DFT results

Within r²SCAN+rVV10 with HSE06 band edges, the orthorhombic Ca2SnO4(010)/TiO2(110) [P42/mnm] heterointerface is found to have a VBM of Ca2SnO4 relative to TiO2 of -0.502 eV and a CBM of Ca2SnO4 relative to TiO2 of 0.598 eV. P-43m Cu3VSe4(110) on Pca21 Bi2MoO6(100) was studied in r²SCAN+rVV10 with HSE06 band edges, where its VBM of Cu3VSe4 relative to Bi2MoO6 equals 2.14 eV and its CBM of Cu3VSe4 relative to Bi2MoO6 equals 0.796 eV. Within r²SCAN+rVV10 with HSE06 band edges, the hexagonal WSe2(0001)/tetragonal BaAu2O4(110) heterointerface is found to have a VBM of WSe2 relative to BaAu2O4 of 0.406 eV and a CBM of WSe2 relative to BaAu2O4 of -1.18 eV. Within r²SCAN+rVV10 with HSE06 band edges, the orthorhombic Sn2S3(001)/tetragonal Ag4SiO4(101) heterointerface is found to have a VBM of Sn2S3 relative to Ag4SiO4 of 0.225 eV and a CBM of Sn2S3 relative to Ag4SiO4 of -0.349 eV. P21/c LaTaO4(100) on R3c BiAlO3(11-20) was studied in r²SCAN+rVV10 with HSE06 band edges, where its VBM of LaTaO4 relative to BiAlO3 equals -0.828 eV and its CBM of LaTaO4 relative to BiAlO3 equals 0.491 eV. Within r²SCAN+rVV10 with HSE06 band edges, the rhombohedral Sb2Te3(0001)/hexagonal MoTe2(0001) heterointerface is found to have a VBM of Sb2Te3 relative to MoTe2 of 0.506 eV and a CBM of Sb2Te3 relative to MoTe2 of -0.491 eV. F-43m ZnTe(110) on R-3m RbTmS2(10-14) was studied in r²SCAN+rVV10 with HSE06 band edges (remark: 4f levels left out), where its VBM of ZnTe relative to RbTmS2 equals 0.989 eV and its CBM of ZnTe relative to RbTmS2 equals -0.160 eV. I4/mmm Ba2SnO4(001) on Pm-3m SrZrO3(100) was studied in r²SCAN+rVV10 with HSE06 band edges, where its VBM of Ba2SnO4 relative to SrZrO3 equals -0.256 eV and its CBM of Ba2SnO4 relative to SrZrO3 equals -0.683 eV. Within r²SCAN+rVV10 with HSE06 band edges, the hexagonal Na3P(0001)/SnSe(010) [Cmcm] heterointerface is found to have a VBM of Na3P relative to SnSe of -0.588 eV and a CBM of Na3P relative to SnSe of 0.0804 eV. Within r²SCAN+rVV10 with HSE06 band edges, F-43m YPtSb(110) on I-42d CuGaSe2(110) is found to have a VBM of YPtSb relative to CuGaSe2 of 0.977 eV and a CBM of YPtSb relative to CuGaSe2 of 0.256 eV. Within r²SCAN+rVV10 with HSE06 band edges, Fm-3m KI(110) on R-3 MgPdF6(01-12) is found to have a VBM of KI relative to MgPdF6 of 3.28 eV and a CBM of KI relative to MgPdF6 of 3.75 eV. Fm-3m PbSe(111) on P-3c1 Mg4Nb2O9(0001) was studied in r²SCAN+rVV10 with HSE06 band edges, where its VBM of PbSe relative to Mg4Nb2O9 equals 3.64 eV and its CBM of PbSe relative to Mg4Nb2O9 equals -1.30 eV. the tetragonal ZrO2(001)/hexagonal CdSe(10-10) heterointerface, fit 2 was studied in r²SCAN+rVV10 with HSE06 band edges, where its VBM of ZrO2 relative to CdSe equals -2.63 eV and its CBM of ZrO2 relative to CdSe equals 1.60 eV. the rhombohedral AlF3(11-20)/tetragonal CdSnAs2(110) heterointerface was studied in r²SCAN+rVV10 with HSE06 band edges, where its VBM of AlF3 relative to CdSnAs2 equals -6.85 eV and its CBM of AlF3 relative to CdSnAs2 equals 3.70 eV. the spinel MgSc2S4(100)/monoclinic BiVO4(010) heterointerface was studied in r²SCAN+rVV10 with HSE06 band edges, where its VBM of MgSc2S4 relative to BiVO4 equals 1.45 eV and its CBM of MgSc2S4 relative to BiVO4 equals 0.923 eV. Within r²SCAN+rVV10 with HSE06 band edges, the rhombohedral KYS2(10-14)/cubic SrTiO3(110) heterointerface is found to have a VBM of KYS2 relative to SrTiO3 of 1.87 eV and a CBM of KYS2 relative to SrTiO3 of 1.79 eV. Within r²SCAN+rVV10 with HSE06 band edges, the tetragonal Cu2ZnGeSe4(001)/cubic ZnSe(100) heterointerface is found to have a VBM of Cu2ZnGeSe4 relative to ZnSe of 0.0562 eV and a CBM of Cu2ZnGeSe4 relative to ZnSe of -1.49 eV. P-3m1 Mg3Sb2(10-11) on F-43m BAs(110) was studied in r²SCAN+rVV10 with HSE06 band edges, where its VBM of Mg3Sb2 relative to BAs equals -0.00139 eV and its CBM of Mg3Sb2 relative to BAs equals -1.24 eV. Within r²SCAN+rVV10 with HSE06 band edges, the tetragonal PtS(101)/monoclinic TaON(100) heterointerface is found to have a VBM of PtS relative to TaON of 2.18 eV and a CBM of PtS relative to TaON of 0.670 eV. Within r²SCAN+rVV10 with HSE06 band edges, the cubic BaZrO3(110)/tetragonal CdSnAs2(100) heterointerface, fit 3 is found to have a VBM of BaZrO3 relative to CdSnAs2 of -3.10 eV and a CBM of BaZrO3 relative to CdSnAs2 of 1.39 eV. P-421m BaTe3(100) on Fm-3m CaF2(111) was studied in r²SCAN+rVV10 with HSE06 band edges, where its VBM of BaTe3 relative to CaF2 equals 3.99 eV and its CBM of BaTe3 relative to CaF2 equals -4.12 eV. Within r²SCAN+rVV10 with HSE06 band edges, Fm-3m Xe(111) on I41/amd ThSiO4(100) is found to have a VBM of Xe relative to ThSiO4 of 0.0751 eV and a CBM of Xe relative to ThSiO4 of 0.241 eV. Within r²SCAN+rVV10 with HSE06 band edges, the orthorhombic TiP2S6(110)/hexagonal CaIn2P2(0001) heterointerface is found to have a VBM of TiP2S6 relative to CaIn2P2 of -1.78 eV and a CBM of TiP2S6 relative to CaIn2P2 of -0.600 eV. Within r²SCAN+rVV10 with HSE06 band edges, the M'-GdTaO4(001)/cubic NaCl(110) heterointerface (remark: 4f levels left out) is found to have a VBM of GdTaO4 relative to NaCl of 0.149 eV and a CBM of GdTaO4 relative to NaCl of -0.934 eV. Within r²SCAN+rVV10 with HSE06 band edges, Pnna GeAsSe(001) on Pca21 HfO2(100), fit 2 is found to have a VBM of GeAsSe relative to HfO2 of 1.94 eV and a CBM of GeAsSe relative to HfO2 of -1.83 eV. P63/mmc BN(0001) on R3m GeTe(11-20) was studied in r²SCAN+rVV10 with HSE06 band edges, where its VBM of BN relative to GeTe equals -2.29 eV and its CBM of BN relative to GeTe equals 2.52 eV. Within r²SCAN+rVV10 with HSE06 band edges, the tetragonal CaMoO4(101)/orthorhombic SrN6(113) heterointerface is found to have a VBM of CaMoO4 relative to SrN6 of -1.05 eV and a CBM of CaMoO4 relative to SrN6 of -1.15 eV. the tetragonal Ga2AsP(100) [zincblende (110)]/monoclinic Sr2B2O5(001) heterointerface, fit 2 was studied in r²SCAN+rVV10 with HSE06 band edges, where its VBM of Ga2AsP relative to Sr2B2O5 equals 4.04 eV and its CBM of Ga2AsP relative to Sr2B2O5 equals -0.368 eV. Within r²SCAN+rVV10 with HSE06 band edges, F-43m BN(110) on I41/a SrWO4(112) is found to have a VBM of BN relative to SrWO4 of 1.79 eV and a CBM of BN relative to SrWO4 of 1.63 eV. Within r²SCAN+rVV10 with HSE06 band edges, the orthorhombic AlGaN2(010) [wurtzite (10-10)]/enargite Cu3AsS4(110) heterointerface is found to have a VBM of AlGaN2 relative to Cu3AsS4 of -1.51 eV and a CBM of AlGaN2 relative to Cu3AsS4 of 1.91 eV. Within r²SCAN+rVV10 with HSE06 band edges, the orthorhombic Sr2Ta2O7(010)/cubic SrTiO3(100) heterointerface, fit 2 is found to have a VBM of Sr2Ta2O7 relative to SrTiO3 of -0.869 eV and a CBM of Sr2Ta2O7 relative to SrTiO3 of 0.153 eV. Within r²SCAN+rVV10 with HSE06 band edges, the trigonal MgCl2(0001)/orthorhombic PdF4(110) heterointerface, fit 2 is found to have a VBM of MgCl2 relative to PdF4 of 0.932 eV and a CBM of MgCl2 relative to PdF4 of 4.98 eV.